Compound  Space group  Theory  Average distance between Sb and its 4 nearest neighbours [angstrom]  Average distance between As and its 4 nearest neighbours [angstrom]
As2GaIn4Sb3  Cm  DFT-PBEsol  2.763  2.630